Simulation summary

Sr2Ac3N3H4 in I4/mmm / r²SCAN / volumetric mass density 6.78 g/cc / energy relative to competing phases 53 meV/atom / cohesive energy of the solid 4.08 eV per atom
Au5InSi in P4/mmm / r²SCAN / volumetric mass density 14.75 g/cc / energy relative to competing phases 27 meV/atom / cohesive energy of the solid 3.52 eV per atom / total DOS at the Fermi energy 0.29 per eV per atom
Co3Ge3Si4 in Im-3m / r²SCAN / volumetric mass density 6.40 g/cc / energy relative to competing phases 179 meV/atom / cohesive energy of the solid 4.58 eV per atom / total DOS at the Fermi energy 0.09 per eV per atom
KCuHfTeSe2 in Cmcm / r2SCAN+rVV10 / volumetric mass density 6.05 g/cc / energy relative to competing phases 19 meV/atom / cohesive energy of the solid 4.42 eV per atom
NbS in P-6m2 / r²SCAN / volumetric mass density 6.64 g/cc / energy relative to competing phases 83 meV/atom / cohesive energy of the solid 5.76 eV per atom / total DOS at the Fermi energy 0.63 per eV per atom
bismuth iron oxide (Bi25FeO39) in P1 / r2SCAN+U / volumetric mass density 9.12 g/cc / energy relative to competing phases 5 meV/atom
(NO)(PF6) in Pa-3 / r2SCAN+rVV10 / volumetric mass density 2.80 g/cc / energy relative to competing phases 9 meV/atom / cohesive energy of the solid 3.97 eV per atom
lithium lutetium copper telluride (Li2LuCu2Te4) in R-3m / r2SCAN+D4 / volumetric mass density 5.85 g/cc / energy relative to competing phases 83 meV/atom / total DOS at the Fermi energy 0.39 per eV per atom
Zr5Al3 intermetallic in I4/mcm / PBEsol / volumetric mass density 5.57 g/cc / energy relative to competing phases 53 meV/atom / total DOS at the Fermi energy 1.38 per eV per atom [measured: Zr5Al3 (phase not stated): density = 5.392 g/cm³ (X-ray density)]
RuPt2 intermetallic in P63/mmc / r²SCAN / volumetric mass density 18.48 g/cc / energy relative to competing phases 70 meV/atom / cohesive energy of the solid 5.84 eV per atom / total DOS at the Fermi energy 1.28 per eV per atom
BiMgCdAlTe2 in P63mc / r2SCAN+rVV10 / volumetric mass density 5.24 g/cc / energy relative to competing phases 19 meV/atom / cohesive energy of the solid 2.90 eV per atom
Ag2BeGeSe4 in I-4 / r²SCAN / volumetric mass density 5.53 g/cc / energy relative to competing phases 7 meV/atom / cohesive energy of the solid 3.35 eV per atom
AgCd2AlS4 in I-42m / r²SCAN / volumetric mass density 4.35 g/cc / energy relative to competing phases 0 meV/atom / cohesive energy of the solid 3.41 eV per atom
Ag2Ru3Te6S in Pmn21 / r2SCAN+rVV10 / volumetric mass density 8.25 g/cc / energy relative to competing phases 110 meV/atom / cohesive energy of the solid 3.97 eV per atom / total DOS at the Fermi energy 0.05 per eV per atom
Bi2SeS2 in R-3m / r²SCAN / volumetric mass density 6.57 g/cc / energy relative to competing phases 38 meV/atom / cohesive energy of the solid 2.99 eV per atom
Be5PtTe6 in P-4m2 / r²SCAN / volumetric mass density 5.98 g/cc / energy relative to competing phases 41 meV/atom / cohesive energy of the solid 3.63 eV per atom